Crystal; Case; Method; Remark; Result
the gas-phase dissociative ionization e⁻ + SnMe2(OMe)2 → SnMe(OMe)2⁺ + CH3 + 2 e⁻; -; CCSD(T)//ωB97X-D3(BJ); not checked against measurements; thermochemical onset at 0 K 9.91 eV
amorphous In-Ga oxide (In:Ga = 1:5); "O atom (bonded to 2 In and 2 Ga; 2.68 Å from the defect) at an O vacancy holding two H (charge 0; as two H on metals; the missing O was bonded to 3 Ga; nearest metals Ga at 2.0 Å, Ga at 2.1 Å, Ga at 2.5 Å, Ga at 3.4 Å and In at 3.5 Å)"; LAK on r2SCAN geometries; "such values missed their lab check; a learned potential made the glass"; ¹⁷O quadrupolar coupling constant C_Q 2.44 MHz